At the GGA-PBE level, a (110) slab of zinc-blende GeSi (slab thickness 9.8 Å, H-passivated) shows an electron affinity of 3.44 eV.
At the GGA-PBE level, a (100) slab of silver selenide (space group No. 63) (9.2 Å thick film) shows an electron affinity of 4.09 eV.
According to HSE06@PBE, a 2D sheet of arsenic telluride (space group No. 12) (number of layers: 2) has an electron affinity of 4.03 eV.
According to GGA-PBE, a thin (101̄1)-oriented layer of lithium niobate (~9 Å thick, outermost O replaced by Se) has an electron affinity of 4.53 eV.
According to r2SCAN+rVV10, a 2D sheet of Sb₂Se₂Te (space group No. 160) (number of layers: 3) (remark: doubtful) has an electron affinity of 5.52 eV.
At the HSE06@PBE level, a sheet of rhombohedral Bi2Te3 (space group R-3m) (1 layer) shows an electron affinity of 4.20 eV. As measured, Bi2Te3 (R-3m) has an electron affinity of 5.2 eV.
At the LDA level, a 2D sheet of Sb₄Se₃Te₃ (space group No. 31) (1-layer) shows an electron affinity of 4.37 eV.
At the GGA-PBE level, a (100) slab of rutile titanium dioxide (space group No. 136) (13.9 Å thick film) shows an electron affinity of 5.37 eV. Measurements on TiO2 (rutile, P42/mnm) find an electron affinity of 3.9 eV (approximate).
At the r²SCAN level, a (010) slab of PZT 50/50 (space group No. 38) (4.0 Å thick film) shows an electron affinity of 3.44 eV.
At the GGA-PBE level, a (110) slab of diamond cubic silicon (space group No. 227) (slab thickness 15.5 Å, H-passivated) shows an electron affinity of 3.76 eV.
According to HSE06+D4, a (112̄0) slab of Hg₂S₂SeZn (space group No. 156) (10.4 Å thick film) has an electron affinity of 4.55 eV.
At the r²SCAN level, the (11-20) surface of GeSiCSn (space group P3m1) (3.7 Å film) shows an electron affinity of 4.06 eV.